DFT results

| crystal | space group | system | method | remark | result |
|---|---|---|---|---|---|
| Co7PdNi2 | P3m1 | - | EAM (force field) | - | elastic stiffness constant C44 54.62 GPa; ν (Hill average) 0.346 |
| SnPtTa4Te12 | P-1 | - | TM | - | near-Fermi-level density of states (DOS, window half-width ≈ 0.4 eV) 0.541 states/eV per atom |
| PtPdTe2Se2 | P2_1/c | - | rSCAN | doubtful: it includes the strain energy of another functional's geometry | heat of formation -0.24 eV/atom |
| Ti5B2Se | I4/mcm | - | DFT-PBEsol | - | near-Fermi-level density of states (DOS, window half-width ≈ 0.4 eV) 1.028 states/eV per atom |
| YNiCu(110) slab | Pmma | 9.4 Å film | optPBE-vdW | - | work function Φ 3.46 eV |
| Ti10ZnSb5 | C2 | neutral Ti-on-Sb antisite defect (next to 10 Ti), 32-atom cell | DFT-PBEsol | doubtful: the average over energy may be far from the value at the Fermi level itself, and can even change the other way | near-Fermi-level density of states (DOS, window half-width ≈ 0.4 eV) 0.977 states/eV per atom |
| ordered NaSe0.5S0.5 | P6_3mc | - | SevenNet-0 (machine-learned potential) | - | G_VRH 9.15 GPa; modulus of elasticity (Hill average) 23.94 GPa; maximum zone-centre vibrational frequency of the computational cell 354.3 cm⁻¹; E_mix (ref. NaSe and NaS, both P63/mmc) 0.412 meV atom⁻¹; ν (Hill average) 0.308; speed of sound (longitudinal, polycrystalline) 3.518 km s⁻¹ |
| SrY4Se5 | R-3m | - | vdW-DF | - | near-Fermi-level density of states (DOS, window half-width ≈ 0.4 eV) 0.414 states/eV per atom |